Computed values

Within r²SCAN, hexagonal GaNd3NiS7 in P6_3, No. 173 (evaluated at temperature T = 600 K) is found to have a 100 × F_cubic/F_harmonic at classical thermal displacements of 26, a % of heat-carrying phonon scattering from 4ph processes of 8 and a percentage of κ_lat carried by phonon coherences of 26.
Within r²SCAN, BaSc2F8 in C2/m is found to have a vibrational Helmholtz free energy at 50 K of 51 meV atom⁻¹, a vibrational Helmholtz free energy at 100 K of 50 meV atom⁻¹, a vibrational Helmholtz free energy at 200 K of 39 meV atom⁻¹, a vibrational Helmholtz free energy at 298 K of 20 meV atom⁻¹, a vibrational Helmholtz free energy at 600 K of -79 meV atom⁻¹ and a vibrational Helmholtz free energy at 1000 K of -267 meV atom⁻¹.
Within r²SCAN, orthorhombic barium zinc fluoride (BaZnF4) in Pnma, No. 62 is found to have an ε_inf of 2.42, a lattice contribution to the permittivity ε_latt of 8.72, a refractive index (RI) of 1.56, a birefringence of 0.028, a sub-gap reflectivity R of 0.047 and a high-frequency polarizability α∞ of 6.78 Å³ per formula unit. As measured, BaZnF4 (Cmc21) has a refractive index of 1.517 (at 530 nm, along c).
Within r2SCAN with spin–orbit coupling, holes in Cu3AsSeS3 in Cm (remark: The undoped crystal's own electrons and holes change the coefficient by 10 μV/K or more up to 10²⁰ per cm³ at 300 K, up to 10²¹ at 600 K and up to 10²¹ at 900 K, and the second set's often at heavier doping and lower temperature too. Those values hang on the overlap, and on giving electrons and holes the same relaxation time. r2SCAN can close a real gap. HSE06 gives these bands a gap of 0.39 eV) is found to have a (S²σ/τ)_max at T = 600 K subject to abs(S) ≥ 100 μV/K of 35 ×10¹⁰ W/(m K² s).